{"formula": "a free-standing (001) film of 6 cation layers cut from polar orthorhombic (Pca21) Hf0.5Zr0.5O2", "case": "polar axis c, Hf and Zr in alternate planes, 1×2 cell, with 1 × (F⁻ added on the positive face and O replaced by F on the negative face) per 53 Å² cell", "xc": "r2SCAN+rVV10", "remark": "not checked against measurements; includes the effect of the field from its faces' net charge", "excess stress per face along the cell's 5.04 Å edge (positive if tensile) [N/m]": -1.32, "excess stress per face perpendicular to the cell's 5.04 Å edge (positive if tensile) [N/m]": 2.34, "magnitude of the shear excess stress per face along the cell's 5.04 Å edge [N/m]": 0.39}